Formula; Case; Functional; Remark; Result
surface reaction BH2OC(CH3)(CHC(CH3)(O))_ads → acac_ads + BH2_ads on Rh(111); acac: acetylacetonate; harmonic transition-state theory on optB88-vdW//rev-vdW-DF2; the same calculation in rev-vdW-DF2 missed its lab check on barriers; "log10 k_fwd (s⁻¹) at 200 °C 7.4; log10 k_fwd (s⁻¹) at 300 °C 8.3; log10 k_fwd (s⁻¹) at 400 °C 9.0; log10(k_rev/s⁻¹) at 300 °C, per site at unit coverages 8.2; log10 of the reactive sticking coefficient at 300 °C 0.0"
reaction Pt(PF3)2* → Pt(PF3)* + PF3* on Si-terminated PtSi(011) (axes b < a < c); -; harmonic transition-state theory on RPBE//rev-vdW-DF2; -; "log10 k_fwd (s⁻¹) at 200 °C 3.2; log10 k_fwd (s⁻¹) at 300 °C 4.9; log10 k_fwd (s⁻¹) at 400 °C 6.1; log10(k_rev/s⁻¹) at 300 °C, per site at unit coverages 10.5"
surface reaction Ta(NH)Br2(ads) → Ta(HBr)NBr(ads) on N-terminated ε-TaN(10-11); -; harmonic transition-state theory on r²SCAN+rVV10//rev-vdW-DF2; "the same calculation in rev-vdW-DF2 missed its lab check on barriers; only an estimate, as no saddle converged"; "log10 k_fwd (s⁻¹) at 200 °C -13.8; log10 k_fwd (s⁻¹) at 300 °C -8.9; log10 k_fwd (s⁻¹) at 400 °C -5.5; log10(k_−1/s⁻¹), reverse step, T = 300 °C 10.7"
SiHCl(a) → SiH(a) + Cl(a) on the Cu(111) facet; -; harmonic transition-state theory on r²SCAN+rVV10//rev-vdW-DF2; the same calculation in rev-vdW-DF2 missed its lab check on barriers; "log10 k_fwd (s⁻¹) at 200 °C 10.5; log10 k_fwd (s⁻¹) at 300 °C 10.9; log10 k_fwd (s⁻¹) at 400 °C 11.1; log10(k_rev/s⁻¹) at 300 °C, per site at unit coverages 8.6"
CHNH(a) → CNH(a) + H(a) on the W(110) facet; -; harmonic transition-state theory on RPBE//rev-vdW-DF2; -; "log10 k_fwd (s⁻¹) at 200 °C 1.7; log10 k_fwd (s⁻¹) at 300 °C 3.7; log10 k_fwd (s⁻¹) at 400 °C 5.1; log10(k_rev/s⁻¹) at 300 °C, per site at unit coverages 2.9"
splitting of an adsorbed CF species into atomic C and atomic F, both adsorbed on Ir(211); -; harmonic transition-state theory on r²SCAN+rVV10//rev-vdW-DF2; the same calculation in rev-vdW-DF2 missed its lab check on barriers; "log10 k_fwd (s⁻¹) at 200 °C 2.6; log10 k_fwd (s⁻¹) at 300 °C 4.5; log10 k_fwd (s⁻¹) at 400 °C 5.8; log10(k_rev/s⁻¹) at 300 °C, per site at unit coverages 1.0"
the reaction Sc(acac)3* → Sc(acac)2* + acac* on Sc/Si-terminated ScSi(010) (axes c < a < b); acac: acetylacetonate; harmonic transition-state theory on r²SCAN+rVV10//rev-vdW-DF2; "the same calculation in rev-vdW-DF2 missed its lab check on barriers; the program warned about an electronic state"; "log10 k_fwd (s⁻¹) at 200 °C 3.1; log10 k_fwd (s⁻¹) at 300 °C 5.0; log10 k_fwd (s⁻¹) at 400 °C 6.4; log10(k_rev/s⁻¹) at 300 °C, per site at unit coverages -2.2; log10 of the reactive sticking coefficient at 300 °C 0.0"
loss of one H atom from adsorbed SiHF2 to the Ni/Si-terminated NiSi(111) surface, leaving SiF2* and H*; -; harmonic transition-state theory on r²SCAN+rVV10//rev-vdW-DF2; the same calculation in rev-vdW-DF2 missed its lab check on barriers; "log10 k_fwd (s⁻¹) at 200 °C 10.2; log10 k_fwd (s⁻¹) at 300 °C 10.5; log10 k_fwd (s⁻¹) at 400 °C 10.8; log10(k_rev/s⁻¹) at 300 °C, per site at unit coverages 5.3"
H atom transfer from adsorbed C2H5 to the Al-terminated Al3Ti(110) surface, leaving C2H4*; -; harmonic transition-state theory on RPBE//rev-vdW-DF2; -; "log10 k_fwd (s⁻¹) at 200 °C -1.6; log10 k_fwd (s⁻¹) at 300 °C 0.9; log10 k_fwd (s⁻¹) at 400 °C 2.7; log10(k_rev/s⁻¹) at 300 °C, per site at unit coverages 9.2"
reaction Co(iPr-amd)2* + H* → Co(iPr-amd)* + HiPr-amd* on Al/Co-terminated CoAl(110); HiPr-amd: N,N'-diisopropylacetamidine, iPr-amd: N,N'-diisopropylacetamidinate; harmonic transition-state theory on r²SCAN+rVV10//rev-vdW-DF2; "the same calculation in rev-vdW-DF2 missed its lab check on barriers; the energy of spin polarization is rev-vdW-DF2's; the program warned about an electronic state; may be too high, as its change with spin is borrowed; the slab's lower magnetic state isn't used"; "log10 k_fwd (s⁻¹ per site, unit coverages) at 200 °C -10.7; log10 k_fwd (s⁻¹ per site, unit coverages) at 300 °C -6.9; log10 k_fwd (s⁻¹ per site, unit coverages) at 400 °C -4.2; log10(k_rev/s⁻¹) at 300 °C, per site at unit coverages -11.4"
loss of one H atom from adsorbed CH2CHNH to the Al/Ni-terminated NiAl(110) surface, leaving CH2CHN* and H*; -; harmonic transition-state theory on optB88-vdW//rev-vdW-DF2; the same calculation in rev-vdW-DF2 missed its lab check on barriers; "log10 k_fwd (s⁻¹) at 200 °C 5.1; log10 k_fwd (s⁻¹) at 300 °C 6.8; log10 k_fwd (s⁻¹) at 400 °C 8.0; log10(k_rev/s⁻¹) at 300 °C, per site at unit coverages 4.1"
cyclo[C(CH3)(O)CHCHCHCHCH]* → CH3C(O)CHCHCHCHCH* on Mo(110); -; harmonic transition-state theory on optB88-vdW//rev-vdW-DF2; the same calculation in rev-vdW-DF2 missed its lab check on barriers; "log10 k_fwd (s⁻¹) at 200 °C 8.1; log10 k_fwd (s⁻¹) at 300 °C 9.0; log10 k_fwd (s⁻¹) at 400 °C 9.6; log10(k_−1/s⁻¹), reverse step, T = 300 °C 4.4"
decomposition of adsorbed cyclo[CH(SiH)CHCHCHCH] to adsorbed cyclo[CH(Si)CHCHCHCH] and adsorbed H on Si-terminated RhSi(011) (MnP structure type, cell axes b < a < c); -; harmonic transition-state theory on RPBE//rev-vdW-DF2; -; "log10 k_fwd (s⁻¹) at 200 °C 9.9; log10 k_fwd (s⁻¹) at 300 °C 10.5; log10 k_fwd (s⁻¹) at 400 °C 10.9; log10(k_rev/s⁻¹) at 300 °C, per site at unit coverages 11.6"
the reaction HCOOH* → HCO* + OH* on Ru(0001) precovered with 1.9 (EtCp) per nm²; 1.59 nm² cell; harmonic transition-state theory on r²SCAN+rVV10//rev-vdW-DF2; the same calculation in rev-vdW-DF2 missed its lab check on clean surfaces' barriers; "log10 k_fwd (s⁻¹) at 200 °C 10.3; log10 k_fwd (s⁻¹) at 300 °C 10.6; log10 k_fwd (s⁻¹) at 400 °C 10.9"
loss of one H atom from adsorbed CHNH to the Al/Sc-terminated Al3Sc(111) surface, leaving HCN* and H*; -; harmonic transition-state theory on rev-vdW-DF2; this method missed its lab check on barriers; "log10 k_fwd (s⁻¹) at 200 °C 2.3; log10 k_fwd (s⁻¹) at 300 °C 4.2; log10 k_fwd (s⁻¹) at 400 °C 5.6; log10(k_rev/s⁻¹) at 300 °C, per site at unit coverages 4.1"
the reaction SiCl3OCH(CH2N(CH3)2)(CH3)* → SiCl2OCH(CH2N(CH3)2)(CH3)* + Cl* on Ni-terminated δ-Ni2Si(100) (axes b < a < c); -; harmonic transition-state theory on rev-vdW-DF2; "this method missed its lab check on barriers; it probably has a faster way to split; DFT didn't follow the whole path"; "log10 k_fwd (s⁻¹) at 200 °C 9.5; log10 k_fwd (s⁻¹) at 300 °C 10.0; log10 k_fwd (s⁻¹) at 400 °C 10.3; log10(k_rev/s⁻¹) at 300 °C, per site at unit coverages -2.3; log10 of the reactive sticking coefficient at 300 °C 0.0"
the reaction CNH* → NH* + C* on Ni(111); -; harmonic transition-state theory on rev-vdW-DF2; this method missed its lab check on barriers; "log10 k_fwd (s⁻¹) at 200 °C -4.9; log10 k_fwd (s⁻¹) at 300 °C -2.0; log10 k_fwd (s⁻¹) at 400 °C -0.1; log10(k_rev/s⁻¹) at 300 °C, per site at unit coverages 1.0"
reaction RuF4* → RuF3* + F* on Al-terminated RuAl(100) precovered with 5.6 CH3 per nm²; 1.07 nm² cell; harmonic transition-state theory on rev-vdW-DF2; "this method missed its lab check on clean surfaces' barriers; the layer rearranges into a higher form than its reference, and a lower one may exist"; "log10 k_fwd (s⁻¹) at 200 °C 6.2; log10 k_fwd (s⁻¹) at 300 °C 7.4; log10 k_fwd (s⁻¹) at 400 °C 8.4; log10(k_rev/s⁻¹) at 300 °C, per site at unit coverages -3.9"
CCCC* → CCC* + C* on Si-terminated TaSi2(10-12); -; harmonic transition-state theory on rev-vdW-DF2; "this method missed its lab check on barriers; the surface itself rearranges"; "log10 k_fwd (s⁻¹) at 200 °C -3.9; log10 k_fwd (s⁻¹) at 300 °C -0.9; log10 k_fwd (s⁻¹) at 400 °C 1.3"
reaction Hf(N(CH3)2)(NH3)* → Hf(N(CH3)2)(NH2)* + H* on Hf/N-terminated HfN(100); -; harmonic transition-state theory on RPBE//rev-vdW-DF2; "the program warned about an electronic state; the barrier may be too low, as DFT didn't follow the whole path"; "log10 k_fwd (s⁻¹) at 200 °C 10.9; log10 k_fwd (s⁻¹) at 300 °C 11.1; log10 k_fwd (s⁻¹) at 400 °C 11.3; log10(k_rev/s⁻¹) at 300 °C, per site at unit coverages -2.8"
the reaction SiH3F* → SiH2F* + H* on Ru/Si-terminated CsCl-type RuSi(110); -; harmonic transition-state theory on RPBE//rev-vdW-DF2; it probably has a faster way to split; "log10 k_fwd (s⁻¹) at 200 °C 9.5; log10 k_fwd (s⁻¹) at 300 °C 10.2; log10 k_fwd (s⁻¹) at 400 °C 10.7; log10(k_rev/s⁻¹) at 300 °C, per site at unit coverages 10.1; log10 of the reactive sticking coefficient at 300 °C 0.0"
Cl atom transfer from adsorbed MoOCl4 to the Si-terminated Mo5Si3(110) surface, leaving MoOCl3*; -; harmonic transition-state theory on rev-vdW-DF2; "this method missed its lab check on barriers; it probably has a faster way to split"; "log10 k_fwd (s⁻¹) at 200 °C 11.9; log10 k_fwd (s⁻¹) at 300 °C 12.1; log10 k_fwd (s⁻¹) at 400 °C 12.2; log10 of the reactive sticking coefficient at 300 °C 0.0"
formation of Co(Me-amd)* and O* from CoO(Me-amd)* on the (0001) surface of cobalt; Me-amd: N,N'-dimethylacetamidinate; harmonic transition-state theory on r²SCAN+rVV10//rev-vdW-DF2; "the same calculation in rev-vdW-DF2 missed its lab check on barriers; its magnetic state may differ from rev-vdW-DF2's"; "log10 k_fwd (s⁻¹) at 200 °C 0.1; log10 k_fwd (s⁻¹) at 300 °C 2.2; log10 k_fwd (s⁻¹) at 400 °C 3.7; log10(k_rev/s⁻¹) at 300 °C, per site at unit coverages 5.5"
elementary step SiHN(CH3)2* → N(CH3)2* + SiH* over the Si termination of hexagonal MoSi2(10-11); -; harmonic transition-state theory on r²SCAN+rVV10//rev-vdW-DF2; the same calculation in rev-vdW-DF2 missed its lab check on barriers; "log10 k_fwd (s⁻¹) at 200 °C 7.6; log10 k_fwd (s⁻¹) at 300 °C 8.6; log10 k_fwd (s⁻¹) at 400 °C 9.4; log10(k_rev/s⁻¹) at 300 °C, per site at unit coverages 6.9"